First-principles data

Q: What does r2SCAN give for wurtzite BP (P63mc)?
A: The reciprocal of the direction-averaged inverse hole effective mass is 0.342 m_0.

Q: What does HISS give for TaCo2 (Fd-3m) (-1.5% biaxial strain in the (001) plane)?
A: The computed energy gap is 0.00 eV.

Task: estimate the SevenNet-0 (machine-learned potential) result for NiCu5Pd3 (Imm2).
Answer: G_VRH 39.54 GPa, Hill Young's modulus EH 109.8 GPa, ν_VRH 0.388, longitudinal sound velocity vl (polycrystalline) 4.676 km s⁻¹, polycrystalline shear wave velocity 2.000 km s⁻¹ and Debye temperature derived from elastic moduli 286.3 K

Task: estimate the PBEsol result for Mn2Fe3Pt2Ni3 (P4/mmm) (remark: doubtful).
Answer: average DOS within approximately ±0.2 eV of the Fermi level 0.832 states/eV per atom, spin polarization P close to the Fermi level -5.10 %, G_VRH 91.27 GPa, Hill Young's modulus EH 234.7 GPa, elastic constant C11 314.0 GPa and elastic constant C12 62.52 GPa

Q: What does HSE06 give for Fe3Zn (Fm-3m)?
A: The computed energy gap is 0.00 eV.

Task: estimate the LAK result for In2Sc3GaN6 (Pm).
Answer: formation energy -1.02 eV atom⁻¹

Task: estimate the PET-MAD-S 1.6 (machine-learned potential) result for MoCu8 (I4/mmm).
Answer: cell volume per atom 12.1 Å^3/atom

Q: What does r2SCAN give for Pd4Mg3Al (Im-3m)?
A: The average DOS within approximately ±0.4 eV of the Fermi level is 0.349 states/eV per atom.

Q: What does WC give for ZrCuGe (I4/mmm)?
A: The average DOS within approximately ±0.2 eV of the Fermi level is 0.316 states/eV per atom.

Task: estimate the SevenNet-0 (machine-learned potential) result for Nb2V3Fe (R-3m).
Answer: B0 189 GPa

Q: What does r2SCAN+D3(BJ) give for SrAt2 (P-3m1) (on the lattice of CaAt2)?
A: The computed min. direct gap is 3.649 eV.

Task: estimate the PBEsol result for La3YLu2O9 (P3m1) (-1% biaxial strain in the (10-10) plane) (remark: doubtful).
Answer: reciprocal of the direction-averaged inverse hole effective mass 3.352 m_0